Simulation summary

Q: What does r²SCAN give for BaScS2F (space group P4/mmm)?
A: The m_e* in the ab plane is 0.29 mₑ and the electron effective mass along c is 3.0 mₑ.

Task: estimate the r²SCAN result for Cs2Cu(SeO3)2 (space group C2/m).
Answer: electron effective mass along the b axis 6.3 mₑ and m_e* (⊥ ab) 38 mₑ

Q: What does r2SCAN+rVV10 give for GeS (space group Cmcm)?
A: The electron effective mass along the b axis is 0.096 mₑ, the electron effective mass along c is 1.1 mₑ and the electron effective mass along the a axis is 2.1 mₑ.

Task: estimate the r2SCAN+rVV10 result for OF2 (space group Pnma).
Answer: electron effective mass along the a axis 1.6 mₑ, electron effective mass along c 2.4 mₑ and electron effective mass along the b axis 4.2 mₑ

Task: estimate the r²SCAN result for BaCu2O4 (space group I41/a).
Answer: m_e* in the ab plane 14 mₑ and electron effective mass along c 14 mₑ

Q: What does r²SCAN give for CaAgScSe3 (space group Cmcm)?
A: The electron effective mass along the a axis is 0.47 mₑ, the electron effective mass along c is 1.8 mₑ and the electron effective mass along the b axis is 1.9 mₑ.

Q: What does r2SCAN+rVV10 give for C2H10Ga2Ge4N2O12 (space group P-1)?
A: The effective electron mass at 7° to the [111] direction is 0.52 mₑ, the effective electron mass at 17° to the [1−1−1] direction is 0.57 mₑ and the effective electron mass at 14° to the [11−1] direction is 0.66 mₑ.

Q: What does r²SCAN give for Eu2Mg(BO3)2 (space group C2/m)?
A: The effective electron mass at 23° to the [101] direction is 0.86 mₑ, the electron effective mass along the b axis is 0.98 mₑ and the effective electron mass at 2° to the [10−1] direction is 1.4 mₑ.